First-principles data

rhombohedral Ni$_{6}$In$_{5}$Sn (#155)
functional: SevenNet-l3i5 (machine-learned potential)
heat of formation: -0.07 eV atom⁻¹

tetragonal NaZn$_{2}$AlS$_{4}$ (#121)
functional: vdW-DF-cx
calculated VBM–CBM gap: 2.54 eV